DFT results

| compound | symmetry | theory | computed VBM–CBM gap [eV] |
|---|---|---|---|
| CaTl2Po4 | I4/mmm, no. 139 | HSE06 | 0.0 |